rock-salt MgO, point defect C_O, charge -1, spin 1/2, about D3d symmetry, nucleus: Mg with 5 O at 2.10 to 2.17 Å and 1 C at 2.11 Å, 2.11 Å from the atom with the most spin, mean of 6 alike / DFT-HSE06 (remark: the isotropic part lacks core polarization) / ²⁵Mg A-tensor eigenvalue closest to zero: -6.35 MHz / intermediate-magnitude principal value of the ²⁵Mg hyperfine tensor: -6.43 MHz / ²⁵Mg principal hyperfine coupling constant of largest magnitude: -10.5 MHz